Computed values

W(110) (clean) vs. a-SiO2 (4.1 OH nm⁻²), initial uptake of tricarbonyl(trimethylenemethane)ruthenium after the inhibitor acetylacetone (enol) (100 Pa; a full layer wherever it stays), partial pressure of the precursor: 10 Pa
functional: transition-state theory on optB88-vdW//r2SCAN+rVV10 (no better than guessing on published processes)
remark: r2SCAN+rVV10 missed its lab check on sticking probabilities; first steps on ideal surfaces, not a film's selectivity; one patch of a glass that a learned potential made; the reference surface relaxed to a lower form; the slab has a lower form; this approach missed its lab check on selectivity; uptake on W(110) is rough
log10 of the uptake rate ratio of W(110) to SiO2 at 150 °C: -28.2